Computed values

Zr(MeCp)2Me(OMe) adsorbed on hydroxylated α-Al2O3(0001), with 15.3 bridging OH per nm², coverage 0.73 per nm², intact by r²SCAN+rVV10 (remark: not checked against measurements) → ΔE_ads (negative means binding) -1.01 eV